HISS predicts that an H interstitial near where Si3N4 meets the (1-100) face of GaN (4.6 Å into the amorphous Si3N4 from interface 2, bonded to 1 N at charge +1, bonded to 1 Si at charge -1) (remark: one site in one model; shallow levels aren't counted) has a stable charge from the valence band maximum to the conduction band minimum of GaN of 1 e.

HSE06 predicts that C on N's site with added H near the interface of Al2O3 on GaN(0001) (4.1 Å into the GaN from interface 1, the Ga face, (0001), of GaN against Al2O3) (remark: one site in one model; shallow levels aren't counted) has a stable charge from the valence band maximum to the conduction band minimum of GaN of 0.00 e.